Simulation summary

amorphous HfO2 with 6.7 OH per nm², reaction C4H9S* + H* → BuSH at a full inhibitor layer of butanethiol (bound by BuSH + OH* → C4H9S* + H2O; 3.3 per nm²), 1.19 nm² cell by r2SCAN+rVV10 (remark: one patch of a glass that a learned potential made) => H–S separation at the saddle point for the bond that forms 1.44 Å, O–H separation at the saddle point for the bond that breaks 1.62 Å, S-Hf interatomic distance at the TS geometry (shorter of two bonds broken in the reaction) 2.75 Å, sulfur–hafnium distance in the transition state for the longer of the two such bonds broken in the reaction 3.10 Å, lower bound on the magnitude of the imaginary vibrational frequency at the transition state 110 1/cm, ZPE correction to the barrier -0.10 eV
pristine Ru(0001), reaction C4H9S* + NH3 → BuSH + NH2* at a full inhibitor layer of butanethiol (bound by BuSH → C4H9S* + ½ H2; 5.7 per nm²), 1.57 nm² cell by r2SCAN+rVV10 => H–S separation at the saddle point for the bond that forms 1.52 Å, N–H separation at the saddle point for the bond that breaks 1.45 Å, S-Ru interatomic distance at the TS geometry (min. of 3 bonds broken in the reaction) 2.32 Å, longest sulfur–ruthenium distance in the transition state among the 3 such bonds broken in the reaction 2.84 Å, lower bound on the magnitude of the imaginary vibrational frequency at the transition state 1082 1/cm, zero-point energy correction to the transition-state energy relative to the separated reactants -0.06 eV